DFT results

## Zr2Pd2InBi (I-42d)
HSE06 results
mass per unit volume: 9.107 g/cm3
average nearest-neighbor distance ⟨d_NN⟩: 2.742 Å
a: 6.392 Å
cell length c: 12.84 Å
avg. distance from Bi to its 4 NNs: 2.777 Å

## HfZn3AlGa2 (C2/m)
r²SCAN results
mass per unit volume: 7.241 g/cm3
average nearest-neighbor distance ⟨d_NN⟩: 2.749 Å
a: 9.491 Å
cell length b: 5.556 Å
cell length c: 5.695 Å
conventional-cell β: 124.3 degrees